Q: What does PBEsol give for B2 N1 P1 (I-42d)?
A: The electron band mass is 0.33 m₀.